Simulation summary

When gaseous IrOF3⁺ (doublet, cation of: trifluorooxoiridium) is calculated with ωB97X-D3(BJ), the largest angle subtended at Ir by F and O is 118 deg.